Simulation summary

When Hf2ZrCN2 [C2/c] is calculated with r2SCAN, the net magnetic moment is 0.0 μB/atom. When PbSn9O20 [P2/m] is calculated with r2SCAN, the electronic permittivity by r2SCAN is 4.30. We ran r2SCAN+U on the (011) surface of Cu3Ge2Nb2O12 [P1] (remark: may be polar) and found that its surface energy is 1.0 J/m2. We ran HSE06 on MgZnSnIrSbO8 [P2] and found that its calculated least direct gap is 2.46 eV, its density is 6.99 g/cm³ and its energy above competing phases is 55 meV/atom. We ran r2SCAN+rVV10 on LiInSiTeSe3 [P1] and found that its volume is 27 Å³/atom. When the (11-2) facet of ordered NiGe0.125Si0.875 [P-1, triclinic] (spin-restricted) is calculated with r2SCAN, the work function is 5.2 eV. When Cr3FeLi2O8 [C2/m, monoclinic] is calculated with r2SCAN, the bulk modulus is 137 GPa. When Ge3Si [P3m1] is calculated with the study of doping limits (r2SCAN, against HSE06's band edges), the p-type doping limit above the valence-band top is -1.68 eV and the n-type doping limit below the conduction-band bottom is -0.64 eV. We ran HSE06 on yttrium metaphosphate [C222_1, orthorhombic] and found that its calculated band gap is 7.6 eV. When Hf3Ba3RbO8F3 [P4/nmm, tetragonal] is calculated with r2SCAN+rVV10, the mean electron effective mass is 0.56 m_e. When the (3-10) facet of AlMg3CuTe5 [P1, triclinic] is calculated with r2SCAN+rVV10, the surface energy is 0.5 J/m2. We ran r2SCAN on ZrBaN2 [P4/nmm, tetragonal] and found that its formation energy is -1.5 eV/atom. When Mg8WO4(SO4)7 [Cmm2] is calculated with r2SCAN, Reuss's bound at 300 K, the Reuss bulk modulus at 300 K by r2SCAN is 61.7 GPa. We ran r2SCAN on SnZn2GeAs4 [I-4, tetragonal] and found that its shear modulus is 39 GPa and its Young's modulus is 98 GPa. When TaTiS [Pmm2, orthorhombic] is calculated with r2SCAN, the net magnetic moment is 0.0 μB/atom. We ran r2SCAN on LuNaO2 [R-3m, rhombohedral] and found that its density is 7.31 g/cm³, its energy above competing phases is -141 meV/atom and its cohesive energy is 5.83 eV/atom.